Computed values

At the r²SCAN+rVV10 level, an m-HfO2 (001) slab in vacuum (P21/c, 12 cation layers) (no adsorbates) (remark: not checked against measurements; the k-mesh can miss a band edge) shows an IP (average of both sides) of 7.39 eV, a χ (mean of both faces) of 3.21 eV and a theoretical band gap E_g (counting any surface states) of 4.2 eV.